DFT results

r2SCAN run on InGaZnO4 (amorphous, low density, 5.24 g/cm³), hydroxyl's H at interstitial H (charge -1; with two electrons trapped on metals) (remark: such values missed their lab check, which had only other elements; a learned potential made the glass; some sites may ionize in a larger cell; some sites aren't minima in HSE06; most sites include a lasting rearrangement of the glass; most sites are probably less stable than at charge +1) finished: site-averaged ²H NMR quadrupolar coupling magnitude C_Q (7 sites whose oxygen is bonded to 1 indium and 1 zinc neighbours) = 0.290 MHz, site-averaged ²H NMR quadrupolar coupling magnitude C_Q (4 sites whose oxygen is bonded to 1 indium and 2 zinc neighbours) = 0.276 MHz
LAK on r²SCAN geometries run on amorphous In-Ga-Zn oxide (In:Ga:Zn = 1:4:1), hydroxyl's H at interstitial H (charge +1) (remark: such values missed their lab check, which had only other elements; a learned potential made the glass; some sites include a lasting rearrangement of the glass) finished: site-averaged ²H NMR quadrupolar coupling magnitude C_Q (6 sites whose oxygen is bonded to 1 indium and 1 gallium neighbours) = 0.251 MHz, site-averaged ²H NMR quadrupolar coupling magnitude C_Q (3 sites whose oxygen is bonded to 1 indium and 2 gallium neighbours) = 0.186 MHz, size of the quadrupole coupling C_Q of ²H (mean over the 4 sites where its O is bonded to 1 In, 1 Ga and 1 Zn) = 0.243 MHz
HSE06 on r²SCAN geometries run on amorphous InGaZnO_x (In/Ga/Zn molar ratio 2/1/1), hydroxyl's H at an O vacancy holding two H (charge +2) (remark: such values missed their lab check, which had only other elements; a learned potential made the glass; some sites include a lasting rearrangement of the glass) finished: unsigned quadrupolar coupling C_Q of the ²H nucleus, average of 8 sites = 0.240 MHz, minimum magnitude of the ²H quadrupolar coupling constant C_Q over 8 sites = 0.177 MHz, magnitude of the ²H NQCC C_Q, highest of 8 sites = 0.292 MHz, 1σ scatter of absolute ²H C_Q values over 8 sites = 0.043 MHz
LAK on r²SCAN geometries run on amorphous InGaZnO_x (In/Ga/Zn molar ratio 3/1/1), hydroxyl's H at interstitial H (charge -1; with two electrons trapped on metals) (remark: such values missed their lab check, which had only other elements; a learned potential made the glass; most sites may ionize in a larger cell; some sites aren't minima in HSE06; most sites include a lasting rearrangement of the glass; most sites are probably less stable than at charge +1) finished: site-averaged ²H NMR quadrupolar coupling magnitude C_Q (4 sites whose oxygen is bonded to 1 indium and 2 zinc neighbours) = 0.204 MHz
LAK on r²SCAN geometries run on amorphous InGaZnO_x (In/Ga/Zn molar ratio 2/3/1), H on metal at an O vacancy holding one H (charge -1; with two electrons trapped on metals) (remark: such values missed their lab check, which had only other elements; a learned potential made the glass; some sites may ionize in a larger cell; some sites aren't minima in HSE06; some sites include a lasting rearrangement of the glass; most sites are probably less stable than at charge +1) finished: unsigned quadrupolar coupling C_Q of the ²H nucleus, average of 30 sites = 0.069 MHz, minimum magnitude of the ²H quadrupolar coupling constant C_Q over 30 sites = 0.035 MHz, magnitude of the ²H NQCC C_Q, highest of 30 sites = 0.114 MHz, 1σ scatter of absolute ²H C_Q values over 30 sites = 0.021 MHz, mean abs(C_Q) of ²H over 7 sites coordinated by 1 Ga = 0.081 MHz, mean abs(C_Q) of ²H over 3 sites coordinated by 2 Ga = 0.094 MHz
HSE06 on r²SCAN geometries run on amorphous In-Zn oxide (In:Zn = 1:5), H on metal at an O vacancy holding two H (charge +2) (remark: such values missed their lab check, which had only other elements; a learned potential made the glass; some sites include a lasting rearrangement of the glass) finished: unsigned quadrupolar coupling C_Q of the ²H nucleus, average of 6 sites = 0.049 MHz, minimum magnitude of the ²H quadrupolar coupling constant C_Q over 6 sites = 0.033 MHz, magnitude of the ²H NQCC C_Q, highest of 6 sites = 0.059 MHz, 1σ scatter of absolute ²H C_Q values over 6 sites = 0.009 MHz